Computed values

Crystal, Symmetry, System, Theory, Remark, Result
CdHgZn2S4, "P3m1, #156", "+2.4% biaxial strain in the (0001) plane, other dimensions held", GGA-PBEsol, -, E_strain 10.32 meV atom⁻¹; average in-plane stress (tensile positive) 3.174 GPa
Lu4Ti3O12, "R-3, #148", -1% biaxial strain in the (0001) plane, r²SCAN, -, E_strain 3.182 meV atom⁻¹; average in-plane stress (tensile positive) -4.239 GPa
Sc2TaNbO8, "P2, #3", -0.75% uniaxial strain along [001], GGA-PBEsol, -, E_strain 0.492 meV atom⁻¹; uniaxial stress σ (positive in tension) -1.572 GPa
KBiHf2O6, "Amm2, #38", +1.6% biaxial strain in the (001) plane, PET-OMAD-S (machine-learned potential), -, E_strain 6.333 meV atom⁻¹; average in-plane stress (tensile positive) 4.480 GPa
Mg3ZnO4, "Pm-3m, #221", -1.6% biaxial strain in the (001) plane, SCAN, -, E_strain 5.648 meV atom⁻¹; average in-plane stress (tensile positive) -6.011 GPa
beta-V2N, "P-31m, #162", "+1% uniaxial strain along [11-20], other dimensions held", PET-OMAD-S (machine-learned potential), -, E_strain 1.302 meV atom⁻¹; uniaxial stress σ (positive in tension) 4.141 GPa
NaCl-type HoAs, -, "+3% biaxial strain in the (110) plane, other dimensions held", PET-OMat-S (machine-learned potential), not the ground state, E_strain 23.10 meV atom⁻¹; average in-plane stress (tensile positive) 4.776 GPa
Ag3AuIn4N4I4, C2, "+2.4% uniaxial strain along [010], other dimensions held", GGA-PBE, -, E_strain 2.449 meV atom⁻¹; uniaxial stress σ (positive in tension) 1.368 GPa
Y2Ni2BiSb, "R3m, #160", -1.5% biaxial strain in the (0001) plane, GGA-PBEsol, -, E_strain 5.469 meV atom⁻¹; average in-plane stress (tensile positive) -2.778 GPa
zinc-blende ZnS, -, +1% biaxial strain in the (111) plane, MS2, -, E_strain 1.553 meV atom⁻¹; average in-plane stress (tensile positive) 1.541 GPa
AlInN2, "R3m, #160", +2% biaxial strain in the (0001) plane, GGA-PBE, -, E_strain 9.589 meV atom⁻¹; average in-plane stress (tensile positive) 5.995 GPa
zinc-blende CuCl, F-43m, -2% uniaxial strain along [001], GFN1-xTB (tight binding), -, E_strain 0.531 meV atom⁻¹; uniaxial stress σ (positive in tension) -0.400 GPa
cassiterite (SnO2), -, +0.8% biaxial strain in the (001) plane, rigid-ion Morse (force field), -, E_strain 1.923 meV atom⁻¹; average in-plane stress (tensile positive) 3.179 GPa
Pb2SSe, P4/mmm, +1% uniaxial strain along [001], MACE-MPA-0 (machine-learned potential), -, E_strain 0.864 meV atom⁻¹; uniaxial stress σ (positive in tension) 0.941 GPa
Ti4Co7Ge6, "Im-3m, #229", +2% uniaxial strain along [111], GGA-PBEsol, -, E_strain 4.608 meV atom⁻¹; uniaxial stress σ (positive in tension) 5.668 GPa
Cd2ZnS2Se, "P3m1, #156", +2.4% uniaxial strain along [11-20], GGA-PBE, -, E_strain 2.246 meV atom⁻¹; uniaxial stress σ (positive in tension) 1.281 GPa
marcasite FeS2, "Pnnm, #58", +0.8% uniaxial strain along [001], DFT-LDA, -, E_strain 0.712 meV atom⁻¹; uniaxial stress σ (positive in tension) 2.368 GPa
In2Al3As5, "I-4m2, #119", +0.75% shear strain between [100] and [001], GGA-PBEsol, -, E_strain 0.190 meV atom⁻¹; shear stress τ 0.328 GPa
rock-salt SnSb, -, +0.5% uniaxial strain along [001], MACE-MPA-0 (machine-learned potential), -, E_strain 0.264 meV atom⁻¹; uniaxial stress σ (positive in tension) 0.572 GPa
Li2FeNi3O8, "R-3m, #166", "+3% uniaxial strain along [0001], other dimensions held", PET-OMat-S (machine-learned potential), -, E_strain 5.275 meV atom⁻¹; uniaxial stress σ (positive in tension) 5.653 GPa
InAlAsBi, "Pmm2, #25", +2.4% shear strain between [010] and [001], MACE-MPA-0+D3(BJ) (machine-learned potential), -, E_strain 1.112 meV atom⁻¹; shear stress τ 0.490 GPa
InGaNAs, "P3m1, #156", +1% uniaxial strain along [0001], PET-MAD-S 1.6 (machine-learned potential), -, E_strain 0.909 meV atom⁻¹; uniaxial stress σ (positive in tension) 1.573 GPa
SrIr2, "Fd-3m, #227", -1.2% uniaxial strain along [111], PET-OMat-S (machine-learned potential), -, E_strain 1.110 meV atom⁻¹; uniaxial stress σ (positive in tension) -1.517 GPa
Mg2CdZnSe4, "Pm, #6", "+2% uniaxial strain along [100], other dimensions held", GGA-PBE, -, E_strain 2.669 meV atom⁻¹; uniaxial stress σ (positive in tension) 1.586 GPa